formula	space group	case	theory	result
MnCoAlSi	F-43m	+0.75% uniaxial deformation along [111]	PBE	cell length a 5.645 Å; D<sub>calc</sub> 6.239 g/cc; average nearest-neighbor distance 2.438 Å; smallest first-neighbour distance of aluminum 2.440 Å; longest Al–neighbour distance in the first coordination sphere 2.456 Å; strain averaged over the two transverse directions -0.192 %
ordered TiGe<sub>0.5</sub>Si<sub>1.5</sub>	C222	+0.75% uniaxial deformation along [001]	PBE	energy relative to the unstrained structure 0.823 meV per atom; uniaxial stress (tension positive) 2.519 GPa
PbSi<sub>2</sub>C<sub>3</sub>	P3m1	-	revTPSS	formation enthalpy 0.47 eV per atom
Sb<sub>2</sub>OS<sub>2</sub>	-	two-dimensional crystal, +1.2% in-plane uniaxial strain perpendicular to the shortest lattice vector	LAK	theoretical direct gap E<sub>g</sub>,dir 2.409 eV
NbP	P-6m2	-	MACE-MPA-0 (machine-learned potential)	average volume per atom 15.5 Å3/atom
KLaSiS<sub>4</sub>	P2<sub>1</sub>/m	biaxially strained by +2.4% in the (001) plane, cell otherwise fixed	TPSS	theoretical band gap 2.88 eV
Sn<sub>2</sub>ZnO<sub>3</sub>	Cmm2	-	r2SCAN+D3(BJ)	average volume per atom 16.9 Å3/atom
Ag<sub>2</sub>HgTiO<sub>4</sub>	P-3m1	-	revPBE	electronic DOS in a window of about ±0.2 eV centered on the Fermi energy 0.919 states/eV per atom